Within r2SCAN, Sc6AtO12 (space group R-3) is found to have an electron mass m* in the basal (ab) plane of 48 m0 and an electron effective mass along c of 34 m0.
RhCo2W (space group Amm2) was studied in r²SCAN + spin-orbit coupling, where its MAE/V equals 0.15 MJ/m³ and its E_MAE equals 0.024 meV per magnetic atom.
Within r²SCAN+rVV10, HgAg2SiTeSe3 (space group Cm) is found to have a Hg-site V_zz of 22.7 ×10²¹ V/m², a mercury electric field gradient (EFG) asymmetry parameter of 0.48, a Hg quadrupolar coupling magnitude of 212 MHz and a highest Hg NQR frequency of 110 MHz.
Within r²SCAN with HSE06 band edges, Cl_O in Bi2Ba2O7 (space group Imma) (Wyckoff position 4e at (0, 0.25, 0.85), chemical potentials fixed by the host's decomposition products) (remark: further charges may be stable) is found to have a formation energy with the Fermi level at midgap of 0.78 eV.